As measured, Zn2SiO4 (willemite, R-3) at ambient pressure has a band gap of 5.4 eV. Within HSE, zinc silicate phase II (at 7.5 gigapascals) is found to have a calculated VBM–CBM gap of 4.94 eV.